Calculations on CCHCHCHC* + O* → CCHCCHC* + OH* on Co(0001) with optB88-vdW//rev-vdW-DF2 (remark: the same calculation in rev-vdW-DF2 missed its lab check) yield an activation barrier from the separately adsorbed reactants of 1.98 eV. With ωB97M-V/C-PCM//B3LYP-D4 with no outer waters and a literature proton hydration energy, we obtain for the ionization equilibrium [Co(NO3)(H2O)5]⁺ ⇌ H⁺ + [Co(NO3)(OH)(H2O)4] in aqueous media (ligand, in any protonation state: nitrate) (remark: the same calculation in ωB97M-V/SMD missed its lab check) a pKa at 25 °C of 8.6. With detailed balance with unit sticking on rev-vdW-DF2, we obtain for adsorbed SiH3F on Si-terminated tetragonal WSi2(112) (remark: this method missed its lab check on binding energies) a log10 of the desorption rate constant in s⁻¹ (200 °C) of 12.2, a log10 of the desorption rate constant in s⁻¹ (300 °C) of 12.6 and a log10 of the desorption rate constant in s⁻¹ (400 °C) of 12.8. With DFT (PBEsol), we obtain for the hcp Ru (21-31) twin grain boundary with Ti solute atoms (segregant areal density 1.07 nm^-2) (remark: the same calculation in r2SCAN missed its lab check) a segregation energy from its most stable site in bulk Ru (negative if bound) (most stable site) of -0.53 eV. With r²SCAN+rVV10 on rescaled rev-vdW-DF2 geometries, we obtain for a single silicon atom substituted into the rhodium lattice 4.3 Å beneath the (111) face (remark: the same calculation in rev-vdW-DF2 missed its lab check on pure metals; the slab may have a lower magnetic state) a substitution energy (Si taken from solid Si, Rh returned to solid Rh) of -1.24 eV. With DFT (PBEsol), we obtain for F interstitial at the 1/2⟨111⟩ 71° mixed dislocation in W in No. 229 (Burgers vector b = 1/2⟨111⟩, ξ = ⟨111⟩, glide on (110), linear defect density of 1 per 8.2 Å) (remark: the same calculation in r2SCAN missed its lab check) a binding energy to the dislocation (positive if they attract) of 3.72 eV. Calculations on a 6-atom Cu cluster on Al(111) with r²SCAN+rVV10 (remark: this method missed its lab check; reactions weren't searched for, so a lower one may exist) yield an energy of a form that breaks surface bonds, relative to the lowest intact form of 0.36 eV. Calculations on a free pair of neutral arsenic and iridium atoms (lowest-energy state found, with respect to the isolated atoms) with scalar-relativistic CCSD(T) (remark: not checked against measurements; lacks spin-orbit coupling, which matters here) yield an interaction energy (1.6 Å apart) of 6.578 eV, an interaction energy (1.8 Å apart) of -1.082 eV and an interaction energy (2 Å apart) of -3.413 eV.